Computed values

Formula & Symmetry & System & Functional & Remark & Result \\
\hline
MgMnF4 & P21/c & O substituting for F (next to 1 Mg and 2 Mn), 1 in 24 & HLE16 & - & total magnetization of the cell 1 Bohr magnetons; max. atomic spin moment m_s 4.736 Bohr magnetons \\
tetragonal Al3NP2 & #115 & tellurium atom occupying a phosphorus lattice site (site 3 of 3), on 1 of 16 sublattice sites & HSE & doubtful & total magnetization of the cell 0.250 Bohr magnetons; max. atomic spin moment m_s 0.004 Bohr magnetons \\
tetragonal WOCl4 & #79 & vanadium atom occupying a tungsten lattice site, on 1 of 5 sublattice sites & rev-vdW-DF2 & - & total magnetization of the cell 0.999 Bohr magnetons; max. atomic spin moment m_s 0.171 Bohr magnetons \\
rhombohedral Sc7NiBr12 & #148 & neutral missing scandium atom (next to 5 Br and 1 Ni), supercell of 40 atoms & r²SCAN & - & total magnetization of the cell 1 Bohr magnetons; max. atomic spin moment m_s 0.467 Bohr magnetons \\
Co2AsO4Cl & P21/m & Mo substituting for As, 1 in 4 & r²SCAN & - & total magnetization of the cell 23 Bohr magnetons; max. atomic spin moment m_s 2.591 Bohr magnetons \\
cubic MgZrF6 & - & vanadium atom occupying a zirconium lattice site, on 1 of 4 sublattice sites & mBEEF & - & total magnetization of the cell 1 Bohr magnetons; max. atomic spin moment m_s 1.050 Bohr magnetons \\
tetragonal Sr2Mn2OSe2F2 & #139 & arsenic atom occupying a selenium lattice site, on 1 of 8 sublattice sites & SOGGA & doubtful & total magnetization of the cell 0.000 Bohr magnetons; max. atomic spin moment m_s 4.065 Bohr magnetons \\
UAsS & P4/nmm & neutral As vacancy, 24-atom cell & HSE & doubtful & total magnetization of the cell 18.93 Bohr magnetons \\
rocksaline MgMoN2 & - & erbium atom occupying a molybdenum lattice site, on 1 of 8 sublattice sites & r²SCAN & doubtful & total magnetization of the cell 3.597 Bohr magnetons; max. atomic spin moment m_s 3.157 Bohr magnetons \\
rhombohedral Rb4CaBr6 & #167 & neutral missing calcium atom, supercell of 44 atoms & LDA & - & total magnetization of the cell 2 Bohr magnetons; max. atomic spin moment m_s 0.234 Bohr magnetons \\
triclinic SiGe & #1 & neutral missing germanium atom (site 3 of 7), supercell of 28 atoms & LDA & doubtful & total magnetization of the cell 0.221 Bohr magnetons; max. atomic spin moment m_s 0.119 Bohr magnetons \\
tetragonal Sr2MnGe2O7 & #113 & neutral missing oxygen atom (site 3 of 3), supercell of 48 atoms & r2SCAN+rVV10 & - & total magnetization of the cell 20 Bohr magnetons; max. atomic spin moment m_s 4.220 Bohr magnetons \\
wolframite-type InVO4 & P2/c & Br substituting for O (2-fold site), 1 in 16 & WC & - & total magnetization of the cell 1 Bohr magnetons; max. atomic spin moment m_s 0.830 Bohr magnetons \\
rhombohedral ZnSnF6 & #148 & indium atom occupying a tin lattice site, on 1 of 4 sublattice sites & GGA-PBEsol & doubtful & total magnetization of the cell 0.407 Bohr magnetons; max. atomic spin moment m_s 0.046 Bohr magnetons \\
HInO2 & P213 & Pb substituting for In, 1 in 8 & LDA & doubtful: the moment doesn't fit the electron count, so bands are partly filled on this k-mesh & total magnetization of the cell 0.531 Bohr magnetons; max. atomic spin moment m_s 0.205 Bohr magnetons \\
Bi2Sb2S3Se3 & - & silicon atom occupying an antimony lattice site (6-fold site) in a sheet, on 1 of 12 sublattice sites & r²SCAN & doubtful & total magnetization of the cell 1 Bohr magnetons \\